{"formula": "TiS2 bilayer", "xc": "r2SCAN+rVV10", "remark": "this method failed a lab check: work of separation", "separation energy per unit area [J m⁻²]": 0.323}
{"formula": "Al (100)/Rb2HgO2 (001) interface, fit 2", "xc": "r2SCAN+rVV10 with HSE06 band edges", "remark": "this method failed a lab check: a barrier's change between two metals on one substrate", "n-type SBH [eV]": 2.64, "p-type SBH [eV]": 0.750}
{"formula": "cubic HfO2 (110) with an Au (110) overlayer", "xc": "r2SCAN+rVV10", "remark": "this method failed a lab check: work of separation", "work of separation per unit area [J m⁻²]": 1.04}
{"formula": "CuInS2 (110) grown on KMgH3 (110)", "xc": "r2SCAN+rVV10 with HSE06 band edges", "valence-band edge of the film above that of the substrate [eV]": 1.17, "conduction-band edge of the film above that of the substrate [eV]": -1.26}
{"formula": "BaSrTi2O6 (100) [perovskite (110)] with a HfRu (110) overlayer", "xc": "r2SCAN+rVV10", "minimum atom–atom distance between film and substrate [Å]": 1.98, "interface dipole [eV]": 0.652}
{"formula": "WS2 (0001) with a BiGaO3 (010) overlayer", "xc": "r2SCAN+rVV10", "work of separation per unit area [J m⁻²]": 0.233, "minimum atom–atom distance between film and substrate [Å]": 3.47, "interface dipole [eV]": -0.0858}
{"formula": "PdHg (101) with a Na (110) overlayer", "xc": "r2SCAN+rVV10", "work of separation per unit area [J m⁻²]": 1.30, "minimum atom–atom distance between film and substrate [Å]": 2.83, "work function difference (film minus the substrate) [eV]": -1.76}
{"formula": "Pb2ZrTiO6 (110) [perovskite (100)] grown on InGaO3 (11-20)", "xc": "r2SCAN+rVV10 with HSE06 band edges", "valence-band edge of the film above that of the substrate [eV]": 1.10}